Computed values

Formula; Functional; Remark; Result
the reaction CH2CH* → CH2* + CH* on Ru(0001); optB88-vdW//rev-vdW-DF2; the same calculation in rev-vdW-DF2 missed its lab check; activation barrier relative to the adsorbed reactant 0.98 eV
cleavage of hydrogen from surface-bound CHNH2, with CHNH and H both staying adsorbed, on θ-CuAl2(001) terminated by aluminum; rev-vdW-DF2; this method missed its lab check; activation barrier relative to the adsorbed reactant 1.35 eV
reaction CH* → C* + H* on Ni/Si-terminated NiSi(010) (axes b < a < c); r2SCAN+rVV10//rev-vdW-DF2; the same calculation in rev-vdW-DF2 missed its lab check; activation barrier relative to the adsorbed reactant 1.01 eV
the reaction cyclo[C(CH3)(SiI3)CHCHCHCH]* → (MeCp)* + SiI3* on Si-terminated PtSi(011) (axes b < a < c); RPBE//rev-vdW-DF2; -; "activation barrier relative to the adsorbed reactant 0.84 eV; transition-state energy referenced to the vapour-phase reactant 0.48 eV"